DFT results

Compound	Space group	Case	Functional	Remark	Result
Au4InGa2(10-11) surface	R-3m, No. 166	thickness t = 3.6 Å	HSE	-	electronic DOS in a window of about ±0.2 eV centered on the Fermi energy 0.259 states/eV per atom
Ga5Al7(100) surface	C2/m, No. 12	thickness t = 19.7 Å	r²SCAN	doubtful	electronic DOS in a window of about ±0.2 eV centered on the Fermi energy 0.368 states/eV per atom
Ti8Ir2Ga(100) surface	C2/m, No. 12	thickness t = 11.3 Å	HISS	-	electronic DOS in a window of about ±0.2 eV centered on the Fermi energy 0.476 states/eV per atom
RbInPo	Cmcm	-	LDA	-	electronic DOS in a window of about ±0.2 eV centered on the Fermi energy 0.094 states/eV per atom
Au8Ag3Al2(010) surface	Cmmm, No. 65	thickness t = 14.9 Å	r²SCAN	doubtful	electronic DOS in a window of about ±0.2 eV centered on the Fermi energy 0.230 states/eV per atom
TbGa2	P6/mmm	-	PBEsol+U+SOC	-	electronic DOS in a window of about ±0.2 eV centered on the Fermi energy 0.467 states/eV per atom; maximum spin magnetic moment on a single atom 5.925 μ_B; maximum magnitude of the site-projected orbital moment 1.457 μ_B
SrMgAu(001) surface	Pnma, No. 62	thickness t = 4.5 Å	GGA-PBEsol	-	electronic DOS in a window of about ±0.2 eV centered on the Fermi energy 0.597 states/eV per atom
BaAu3Si	R3m	-	GGA-PBEsol	-	electronic DOS in a window of about ±0.2 eV centered on the Fermi energy 0.308 states/eV per atom
RuCoNiAl	-	(100) surface slab, ~7 Å thick, outermost Al replaced by Pt	GGA-PBEsol	-	electronic DOS in a window of about ±0.2 eV centered on the Fermi energy 1.542 states/eV per atom; degree of spin polarisation around EF -32.79 %; maximum spin magnetic moment on a single atom 1.697 μ_B
Sc4IrNi2	R-3m, No. 166	-	HSE	-	electronic DOS in a window of about ±0.2 eV centered on the Fermi energy 0.360 states/eV per atom
Mg3Pd2In(110) surface	P4/mmm, No. 123	thickness t = 8.7 Å	HISS	-	electronic DOS in a window of about ±0.2 eV centered on the Fermi energy 0.345 states/eV per atom
Y3Ru2Au(110) surface	P4/mmm, No. 123	thickness t = 12.0 Å	HISS	doubtful	electronic DOS in a window of about ±0.2 eV centered on the Fermi energy 0.500 states/eV per atom
Ta2Nb2CN3(11-20) surface	P-3m1, No. 164	thickness t = 6.1 Å	r2SCAN+SOC	-	electronic DOS in a window of about ±0.2 eV centered on the Fermi energy 0.520 states/eV per atom
PtTe5	P2/m	-	HSE	-	electronic DOS in a window of about ±0.2 eV centered on the Fermi energy 0.133 states/eV per atom
Pt2CuIn(100) surface	I4/mmm, No. 139	thickness t = 4.0 Å	r2SCAN+SOC	doubtful	electronic DOS in a window of about ±0.2 eV centered on the Fermi energy 0.460 states/eV per atom
BaMgAg(100) surface	P4/nmm, No. 129	thickness t = 11.7 Å	HSE12s	doubtful	electronic DOS in a window of about ±0.2 eV centered on the Fermi energy 0.660 states/eV per atom
MgTiTa	P4/nmm	-	HSEsol	-	electronic DOS in a window of about ±0.2 eV centered on the Fermi energy 0.597 states/eV per atom
ZrAg4	-	(110) surface slab, ~14 Å slab cut parallel to the {210} planes of the cubic parent structure	MVS	-	electronic DOS in a window of about ±0.2 eV centered on the Fermi energy 0.407 states/eV per atom
NbNi2Al	P4/mmm	(110) surface, 5.9 Å film	HSE	doubtful	electronic DOS in a window of about ±0.2 eV centered on the Fermi energy 0.492 states/eV per atom
TiV2Mn(100) surface	Immm, No. 71	thickness t = 7.3 Å	GGA-PBEsol	-	electronic DOS in a window of about ±0.2 eV centered on the Fermi energy 0.980 states/eV per atom; degree of spin polarisation around EF 13.09 %; maximum spin magnetic moment on a single atom 3.122 μ_B
Ti2NbIn	Fm-3m, No. 225	-	HSE	-	electronic DOS in a window of about ±0.2 eV centered on the Fermi energy 0.685 states/eV per atom; mean carrier speed at the Fermi energy 4.586 10⁵ m/s
TiIr2	Cmmm	(100) surface, 5.8 Å film	r²SCAN	-	electronic DOS in a window of about ±0.2 eV centered on the Fermi energy 0.967 states/eV per atom
Pt3Ni(110) surface	Pmmm, No. 47	thickness t = 8.8 Å	HSE12	-	electronic DOS in a window of about ±0.2 eV centered on the Fermi energy 0.360 states/eV per atom; degree of spin polarisation around EF -3.69 %; maximum spin magnetic moment on a single atom 1.547 μ_B
Cr5Ir	P4/mmm, No. 123	-	SOGGA	-	electronic DOS in a window of about ±0.2 eV centered on the Fermi energy 1.012 states/eV per atom; degree of spin polarisation around EF 5.96 %; maximum spin magnetic moment on a single atom 0.372 μ_B